First-principles data

When gaseous Al(OiPr)3 is calculated with PBE0-D3(BJ), the μ is 0.01 D, the highest occupied molecular orbital eigenvalue, ε_HOMO is -7.80 eV, the calculated HOMO–LUMO gap is 7.45 eV, the E_ZPE is 777.9 kJ/mol, the S° at T = 298 K is 552 J/(mol K) and the wavenumber of the strongest IR-active mode in the harmonic approximation is 1210 1/cm.